DFT results

formula  space group  case  functional  remark  result
TiCr2  P63/mmc  on the lattice of HfCr2  r2SCAN meta-GGA  -  near-Fermi-level density of states (DOS, window half-width ≈ 0.4 eV) 0.769 states/eV per atom
monoclinic Ga6SbPTe4  C2/m  -  rSCAN  -  near-Fermi-level density of states (DOS, window half-width ≈ 0.4 eV) 0.327 states/eV per atom
tetragonal Hf2ZrNbO8  P-4m2  [110] axis strained uniaxially by +0.75%  r2SCAN meta-GGA  doubtful: the average over energy may be far from the value at the Fermi level itself, and can even change the other way  near-Fermi-level density of states (DOS, window half-width ≈ 0.4 eV) 0.256 states/eV per atom
cubic AuInGa4Se8  F-43m  -  r2SCAN meta-GGA  -  near-Fermi-level density of states (DOS, window half-width ≈ 0.4 eV) 0.040 states/eV per atom
Ni  -  -  DFT (PBE)  doubtful: the average over energy may be far from the value at the Fermi level itself, and can even change the other way  near-Fermi-level density of states (DOS, window half-width ≈ 0.4 eV) 2.182 states/eV per atom
Pt2S2SeTe  Cm  -1% uniaxial strain along [010]  PBE+D3(BJ)  -  near-Fermi-level density of states (DOS, window half-width ≈ 0.4 eV) 0.250 states/eV per atom; strain energy E_s 0.813 meV per atom; uniaxial stress (+ tensile, − compressive) -1.316 GPa
trigonal ordered VW0.5Mo0.5Te4  P3m1  -  DFT (PBE)  -  near-Fermi-level density of states (DOS, window half-width ≈ 0.4 eV) 0.333 states/eV per atom; near-E_F spin polarization -16.56 %; highest spin moment of any atom 0.792 Bohr magnetons
orthorhombic MgAl3B8  Pmmm  (001) plane strained biaxially by +1.2%  DFT (PBEsol)  -  near-Fermi-level density of states (DOS, window half-width ≈ 0.4 eV) 0.109 states/eV per atom; strain energy E_s 3.703 meV per atom; mean in-plane stress (negative in compression) 5.612 GPa
trigonal Sb3B5N8  P3m1  -  PBE+D3(BJ)  -  near-Fermi-level density of states (DOS, window half-width ≈ 0.4 eV) 0.069 states/eV per atom
orthorhombic W5HfSi9  Fmm2  -  DFT-LDA  -  near-Fermi-level density of states (DOS, window half-width ≈ 0.4 eV) 0.187 states/eV per atom
hexagonal Laves phase YOs2  -  (0001) plane strained biaxially by -4.5%  r2SCAN meta-GGA  -  near-Fermi-level density of states (DOS, window half-width ≈ 0.4 eV) 0.655 states/eV per atom; strain energy E_s 99.44 meV per atom; mean in-plane stress (negative in compression) -22.18 GPa
Ti2NbVSi8  C222  -  DFT (PBEsol)  -  near-Fermi-level density of states (DOS, window half-width ≈ 0.4 eV) 0.317 states/eV per atom